Calculated properties

| formula | symmetry | observed | method | B$_{0}$ [GPa] |
|---|---|---|---|---|
| tetragonal Ag$_{2}$CuAl | #119 | - | EAM (force field) | 123 |
| tetragonal BaPbW$_{2}$O$_{8}$ | #82 | - | GGA-PBEsol | 69 |
| RuCu2Al | F-43m | - | GGA-PBEsol | 188 |
| InGaAlSb3 | Imm2 | - | GGA-PBEsol | 49 |
| orthorhombic ZrTaSi | #46 | - | MACE-MPA-0 (machine-learned potential) | 161 |
| LiH | Fm-3m | bulk modulus = 31.5 GPa (single crystal, 298 K, 7Li isotope, adiabatic) | PET-OMAD-S (machine-learned potential) | 37 |
| tetragonal ZnHgS$_{2}$ | #115 | - | PET-OMAD-S (machine-learned potential) | 67 |
| cubic NaLi$_{3}$I$_{4}$ | #221 | - | PBE+D3 | 23 |
| tetragonal CdZn$_{2}$S$_{2}$Se | #119 | - | DFT-LDA | 73 |
| cubic SrLa$_{3}$ | #221 | - | GGA-PBEsol | 23 |
| cubic K$_{4}$BrF$_{3}$ | #221 | - | GGA-PBEsol | 23 |
| LiCu2Al | Fm-3m | - | GGA-PBEsol | 102 |